{"formula": "gaseous Mn(allyl)2", "case": "name: bis(allyl)manganese", "xc": "binary-encounter-Bethe (BEB) theory on Hartree-Fock orbitals with an ωB97M-V threshold", "remark": "not checked against measurements; Hartree-Fock's electronic state may differ from DFT's; a ground state's spin is unsure", "total electron-impact ionization cross section at 8 eV [Å²]": 0.385, "total electron-impact ionization cross section at 10 eV [Å²]": 1.12, "total electron-impact ionization cross section at 12 eV [Å²]": 2.05, "total electron-impact ionization cross section at 15 eV [Å²]": 3.68, "total electron-impact ionization cross section at 20 eV [Å²]": 7.19, "total electron-impact ionization cross section at 30 eV [Å²]": 12.5}
{"formula": "gaseous Ir(iPr-amd)(CO)", "case": "name: carbonyl(N,N'-diisopropylacetamidinato)iridium", "xc": "binary-encounter-Bethe (BEB) theory on Hartree-Fock orbitals with an ωB97M-V threshold", "remark": "not checked against measurements; Hartree-Fock's electronic state may differ from DFT's", "total electron-impact ionization cross section at 8 eV [Å²]": 0.263, "total electron-impact ionization cross section at 10 eV [Å²]": 1.10, "total electron-impact ionization cross section at 12 eV [Å²]": 2.31, "total electron-impact ionization cross section at 15 eV [Å²]": 4.99, "total electron-impact ionization cross section at 20 eV [Å²]": 11.6, "total electron-impact ionization cross section at 30 eV [Å²]": 21.9}
{"formula": "gaseous In(AsH3)", "case": "name: (arsine)indium", "xc": "binary-encounter-Bethe (BEB) theory on Hartree-Fock orbitals with an ωB97M-V threshold", "remark": "not checked against measurements", "total electron-impact ionization cross section at 8 eV [Å²]": 1.49, "total electron-impact ionization cross section at 10 eV [Å²]": 2.58, "total electron-impact ionization cross section at 12 eV [Å²]": 3.62, "total electron-impact ionization cross section at 15 eV [Å²]": 5.10, "total electron-impact ionization cross section at 20 eV [Å²]": 7.33, "total electron-impact ionization cross section at 30 eV [Å²]": 9.60}
{"formula": "gaseous Ir(CO)(CNMe)", "case": "name: carbonyl(methyl isocyanide)iridium", "xc": "binary-encounter-Bethe (BEB) theory on Hartree-Fock orbitals with an ωB97M-V threshold", "remark": "not checked against measurements; Hartree-Fock's electronic state may differ from DFT's", "total electron-impact ionization cross section at 8 eV [Å²]": 0.0952, "total electron-impact ionization cross section at 10 eV [Å²]": 0.698, "total electron-impact ionization cross section at 12 eV [Å²]": 1.81, "total electron-impact ionization cross section at 15 eV [Å²]": 3.41, "total electron-impact ionization cross section at 20 eV [Å²]": 6.23, "total electron-impact ionization cross section at 30 eV [Å²]": 10.7}
{"formula": "gaseous Zn(NHtBu)2", "case": "name: bis(tert-butylamido)zinc", "xc": "binary-encounter-Bethe (BEB) theory on Hartree-Fock orbitals with an ωB97M-V threshold", "remark": "not checked against measurements", "total electron-impact ionization cross section at 8 eV [Å²]": 0.0132, "total electron-impact ionization cross section at 10 eV [Å²]": 0.471, "total electron-impact ionization cross section at 12 eV [Å²]": 1.10, "total electron-impact ionization cross section at 15 eV [Å²]": 3.25, "total electron-impact ionization cross section at 20 eV [Å²]": 9.17, "total electron-impact ionization cross section at 30 eV [Å²]": 18.2}
{"formula": "gaseous IrH(chd)", "case": "name: (1,3-cyclohexadiene)hydridoiridium", "xc": "binary-encounter-Bethe (BEB) theory on Hartree-Fock orbitals with an ωB97M-V threshold", "remark": "not checked against measurements; Hartree-Fock's electronic state may differ from DFT's", "total electron-impact ionization cross section at 8 eV [Å²]": 0.0929, "total electron-impact ionization cross section at 10 eV [Å²]": 0.673, "total electron-impact ionization cross section at 12 eV [Å²]": 1.87, "total electron-impact ionization cross section at 15 eV [Å²]": 4.24, "total electron-impact ionization cross section at 20 eV [Å²]": 8.62, "total electron-impact ionization cross section at 30 eV [Å²]": 14.9}
{"formula": "gaseous Si2H4", "case": "name: disilene", "xc": "binary-encounter-Bethe (BEB) theory on Hartree-Fock orbitals with an ωB97M-V threshold", "remark": "not checked against measurements", "total electron-impact ionization cross section at 8 eV [Å²]": 0.0150, "total electron-impact ionization cross section at 10 eV [Å²]": 0.864, "total electron-impact ionization cross section at 12 eV [Å²]": 1.60, "total electron-impact ionization cross section at 15 eV [Å²]": 2.93, "total electron-impact ionization cross section at 20 eV [Å²]": 5.09, "total electron-impact ionization cross section at 30 eV [Å²]": 7.74}
{"formula": "gaseous Ti(SH)2", "case": "name: bis(sulfanyl)titanium", "xc": "binary-encounter-Bethe (BEB) theory on Hartree-Fock orbitals with an ωB97M-V threshold", "remark": "not checked against measurements; Hartree-Fock's electronic state may differ from DFT's", "total electron-impact ionization cross section at 8 eV [Å²]": 0.0206, "total electron-impact ionization cross section at 10 eV [Å²]": 0.215, "total electron-impact ionization cross section at 12 eV [Å²]": 1.37, "total electron-impact ionization cross section at 15 eV [Å²]": 3.41, "total electron-impact ionization cross section at 20 eV [Å²]": 6.46, "total electron-impact ionization cross section at 30 eV [Å²]": 9.87}
{"formula": "gaseous BMe(NH2)", "case": "name: amido(methyl)boron", "xc": "binary-encounter-Bethe (BEB) theory on Hartree-Fock orbitals with an ωB97M-V threshold", "remark": "not checked against measurements", "total electron-impact ionization cross section at 8 eV [Å²]": 0.115, "total electron-impact ionization cross section at 10 eV [Å²]": 0.442, "total electron-impact ionization cross section at 12 eV [Å²]": 0.731, "total electron-impact ionization cross section at 15 eV [Å²]": 1.39, "total electron-impact ionization cross section at 20 eV [Å²]": 2.98, "total electron-impact ionization cross section at 30 eV [Å²]": 5.35}
{"formula": "gaseous Cr(OH)", "case": "name: hydroxochromium", "xc": "binary-encounter-Bethe (BEB) theory on Hartree-Fock orbitals with an ωB97M-V threshold", "remark": "not checked against measurements; Hartree-Fock's electronic state may differ from DFT's", "total electron-impact ionization cross section at 8 eV [Å²]": 0.0787, "total electron-impact ionization cross section at 10 eV [Å²]": 0.472, "total electron-impact ionization cross section at 12 eV [Å²]": 0.826, "total electron-impact ionization cross section at 15 eV [Å²]": 1.54, "total electron-impact ionization cross section at 20 eV [Å²]": 2.70, "total electron-impact ionization cross section at 30 eV [Å²]": 4.16}
{"formula": "gaseous AlMe(AsH3)", "case": "name: (arsine)(methyl)aluminium", "xc": "binary-encounter-Bethe (BEB) theory on Hartree-Fock orbitals with an ωB97M-V threshold", "remark": "not checked against measurements", "total electron-impact ionization cross section at 8 eV [Å²]": 0.387, "total electron-impact ionization cross section at 10 eV [Å²]": 1.35, "total electron-impact ionization cross section at 12 eV [Å²]": 2.35, "total electron-impact ionization cross section at 15 eV [Å²]": 4.04, "total electron-impact ionization cross section at 20 eV [Å²]": 7.15, "total electron-impact ionization cross section at 30 eV [Å²]": 10.6}
{"formula": "gaseous Ga(NMe2)", "case": "name: (dimethylamido)gallium", "xc": "binary-encounter-Bethe (BEB) theory on Hartree-Fock orbitals with an ωB97M-V threshold", "remark": "not checked against measurements", "total electron-impact ionization cross section at 8 eV [Å²]": 0.0173, "total electron-impact ionization cross section at 10 eV [Å²]": 0.689, "total electron-impact ionization cross section at 12 eV [Å²]": 1.47, "total electron-impact ionization cross section at 15 eV [Å²]": 2.63, "total electron-impact ionization cross section at 20 eV [Å²]": 4.97, "total electron-impact ionization cross section at 30 eV [Å²]": 8.25}